Calculated properties

| Compound | Space group | Case | Functional | Remark | Result |
|---|---|---|---|---|---|
| C4H9N | P2_1/c, #14 | +2.25% shear strain between [100] and [010] | PET-OMat-S+D3(BJ) (machine-learned potential) | - | energy relative to the unstrained cell 0.294 meV/atom; shear stress 0.135 GPa |
| zinc-blende InP | F-43m, #216 | +2.25% shear strain between [001] and [110] | Vashishta (force field) | - | energy relative to the unstrained cell 1.479 meV/atom; shear stress 0.833 GPa |
| Sn4NiPd2 | R-3m, #166 | +3% uniaxial strain along [1-100] | PET-OMat-S (machine-learned potential) | - | energy relative to the unstrained cell 2.530 meV/atom; uniaxial stress, positive in tension 1.291 GPa |
| InCd2SbO6 | R3, #146 | +2.25% uniaxial strain along [0001] | PBEsol | - | energy relative to the unstrained cell 2.388 meV/atom; uniaxial stress, positive in tension 2.935 GPa |
| Pt4Cu3 | R3 | -1% uniaxial strain along [1-100] | MEAM (force field) | - | energy relative to the unstrained cell 0.627 meV/atom; uniaxial stress, positive in tension -1.464 GPa |
| wurtz-stannite ZnCu2GeSe4 | - | -1.6% biaxial strain in the (100) plane | r²SCAN | - | energy relative to the unstrained cell 4.456 meV/atom; mean in-plane stress, positive in tension -1.984 GPa |
| ZnMg7 | P-6m2, #187 | +1% uniaxial strain along [1-100] | PBEsol | - | energy relative to the unstrained cell 0.422 meV/atom; uniaxial stress, positive in tension 0.682 GPa |
| CdI2-type SiS2 | - | +2.25% shear strain between [0001] and [11-20] | rev-vdW-DF2 | - | energy relative to the unstrained cell 0.312 meV/atom; shear stress 0.244 GPa |
| CuBa2O3 | Immm, #71 | +1.2% uniaxial strain along [010] | PET-OMAD-S (machine-learned potential) | - | energy relative to the unstrained cell 0.685 meV/atom; uniaxial stress, positive in tension 1.213 GPa |
| Fe2Sb3 | R-3c, #167 | +1.5% biaxial strain in the (0001) plane | PBEsol | - | energy relative to the unstrained cell 3.935 meV/atom; mean in-plane stress, positive in tension 2.231 GPa |
| Co8Fe | I4/mmm, #139 | +1% uniaxial strain along [110] | EAM (force field) | - | energy relative to the unstrained cell 0.129 meV/atom; uniaxial stress, positive in tension 0.728 GPa |
| RuLaBa2O6 | R-3, #148 | +3% uniaxial strain along [0001], other dimensions held | PBEsol | doubtful: two programs disagree under PBEsol | energy relative to the unstrained cell 6.570 meV/atom |
| In2PAs | Pm | +1% biaxial strain in the (100) plane | r²SCAN | - | energy relative to the unstrained cell 1.951 meV/atom; mean in-plane stress, positive in tension 1.143 GPa |
| Ti3Nb2ZrGe2Si | Amm2, #38 | +1.2% biaxial strain in the (010) plane | PET-OMat-S (machine-learned potential) | - | energy relative to the unstrained cell 3.956 meV/atom; mean in-plane stress, positive in tension 2.978 GPa |
| AuBa2N | Cmcm, #63 | -2% biaxial strain in the (001) plane | PBEsol | - | energy relative to the unstrained cell 5.156 meV/atom; mean in-plane stress, positive in tension -1.640 GPa |
| Cu2HgSiO4 | Pmn21 | -0.75% uniaxial strain along [010] | PBEsol | - | energy relative to the unstrained cell 0.235 meV/atom; uniaxial stress, positive in tension -0.498 GPa |
| Cu2In2Te3S | C2 | +0.8% uniaxial strain along [001] | r²SCAN | - | energy relative to the unstrained cell 0.198 meV/atom; uniaxial stress, positive in tension 0.320 GPa |
| SnTi4S10 | C2/m, #12 | +1.2% biaxial strain in the (001) plane | rev-vdW-DF2 | - | energy relative to the unstrained cell 1.393 meV/atom; mean in-plane stress, positive in tension 1.107 GPa |
| Ni9Y2Mg | R3m, #160 | -0.75% biaxial strain in the (10-10) plane | r²SCAN | doubtful | energy relative to the unstrained cell 1.196 meV/atom; mean in-plane stress, positive in tension -1.896 GPa |
| zircon-type VLuO4 | - | +1% uniaxial strain along [110], other dimensions held | PBEsol | - | energy relative to the unstrained cell 0.525 meV/atom; uniaxial stress, positive in tension 1.792 GPa |
| V2CoIrSi2 | P-4m2 | +2% uniaxial strain along [110], other dimensions held | r²SCAN | - | energy relative to the unstrained cell 5.277 meV/atom; uniaxial stress, positive in tension 5.910 GPa |
| scheelite-type MoCaO4 | I4_1/a, #88 | +6.75% shear strain between [110] and [001] | WC | - | energy relative to the unstrained cell 6.349 meV/atom; shear stress 2.344 GPa |
| Al2MgO4 | R3m, #160 | -1.2% uniaxial strain along [11-20] | r²SCAN | - | energy relative to the unstrained cell 1.259 meV/atom; uniaxial stress, positive in tension -3.590 GPa |
| SrCu2O2 | I41/amd | +0.5% biaxial strain in the (110) plane | PET-OMAD-S (machine-learned potential) | - | energy relative to the unstrained cell 0.255 meV/atom; mean in-plane stress, positive in tension 0.574 GPa |